trigonal NbSi7C8 in P3m1, trigonal, Ga replacing Si (site 6 of 7), 4.76% Ga; LDA; lattice constant a: 3.098 Å; c-axis length: 20.59 Å; volume change per atom: 0.955 %
orthorhombic cobalt nickel silicide CoNi3Si8 in Cmmm, orthorhombic, Ge replacing Si (next to 2 Co, 2 Ni and 6 Si), 12.5% Ge; GGA-PBEsol; lattice constant a: 7.629 Å; b-axis length: 10.76 Å; c-axis length: 3.818 Å; average distance from the impurity site to the 10 nearest atoms: 2.561 Å; volume change per atom: 2.195 %
GeSb2Se2Te2 in R3m; rev-vdW-DF2; lattice constant a: 4.153 Å; c-axis length: 40.06 Å; D_calc: 6.072 g cm⁻³; mean nearest-neighbour distance: 2.904 Å; average spacing between adjacent layers: 13.35 Å
Sn2SSe3 in P-3m1, Nb substituting for Sn (next to 6 Se), 25% Nb; r2SCAN+D3(BJ); lattice constant a: 3.711 Å; c-axis length: 24.53 Å; average distance from the impurity site to the 6 nearest atoms: 2.643 Å; volume change per atom: -4.079 %
orthorhombic SnGeSiN4 in Imma, orthorhombic, Al replacing Ge, 1 in 4; r²SCAN; lattice constant a: 5.894 Å; b-axis length: 5.895 Å; c-axis length: 8.364 Å; average distance from the impurity site to the 6 nearest atoms: 2.006 Å; volume change per atom: -0.291 %
MgCdZn4O6 in Cm; GGA-PBE; lattice constant a: 12.21 Å; b-axis length: 3.335 Å; c-axis length: 7.907 Å
rhombohedral Pb2CGe in R3m, rhombohedral; GGA-PBEsol; lattice constant a: 4.029 Å; c-axis length: 21.12 Å; D_calc: 8.373 g cm⁻³; mean nearest-neighbour distance: 2.414 Å; average distance between each Pb atom and its closest neighbour: 2.351 Å
rhombohedral perovskite LaAlO3, Cd replacing Al, 1 in 8; GGA-PBEsol; lattice constant a: 5.443 Å; c-axis length: 13.18 Å; average distance from the impurity site to the 6 nearest atoms: 2.135 Å; volume change per atom: 4.457 %
rhombohedral yttrium scandium indium nitride YSc2InN4 in R-3m, rhombohedral; GGA-PBEsol; lattice constant a: 3.277 Å; c-axis length: 31.69 Å
monoclinic gallium aluminum phosphide GaAl5P6 in Cm, monoclinic, Se replacing P (site 2 of 6), 1 in 18; GGA-PBE; lattice constant a: 14.44 Å; b-axis length: 3.885 Å; c-axis length: 9.308 Å; average distance from the impurity site to the 4 nearest atoms: 2.547 Å; volume change per atom: 0.741 %
Y2CoAgBi2 in R3m, Zr substituting for Y (next to 1 Co), 1 in 8; GGA-PBEsol; lattice constant a: 4.633 Å; c-axis length: 22.63 Å; ⟨dNN⟩ at the dopant site: 2.332 Å; volume change per atom: -0.691 %
Co2FeSi in Fm-3m, Ru substituting for Fe, 1 in 8; GGA-PBEsol; lattice constant a: 5.566 Å; average distance from the impurity site to the 8 nearest atoms: 2.496 Å; volume change per atom: 0.974 %
In3Ga2P3As2 in R3m; GGA-PBEsol; lattice constant a: 4.092 Å; c-axis length: 50.30 Å; D_calc: 4.962 g cm⁻³; mean nearest-neighbour distance: 2.488 Å; closest atom–atom distance: 2.440 Å
rhombohedral Ba2LaSbO6 in R-3, rhombohedral, Mg replacing La, 1 in 4; GGA-PBEsol; lattice constant a: 6.036 Å; c-axis length: 14.64 Å; average distance from the impurity site to the 6 nearest atoms: 2.200 Å; volume change per atom: -3.137 %
cubic nickel oxide NiO in Fm-3m, cubic; LDA (remark: doubtful); lattice constant a: 4.048 Å; D_calc: 7.477 g cm⁻³; mean nearest-neighbour distance: 2.024 Å; closest atom–atom distance: 2.024 Å [observed: a = 4.17 Å (rock salt), density = 6.67 g/cm³ (slightly nickel-deficient)]
tetragonal W-Mo compound WMo3 in P4/mmm, tetragonal; GGA-PBEsol; lattice constant a: 3.136 Å; c-axis length: 6.279 Å; D_calc: 12.68 g cm⁻³; mean nearest-neighbour distance: 2.716 Å; closest atom–atom distance: 2.714 Å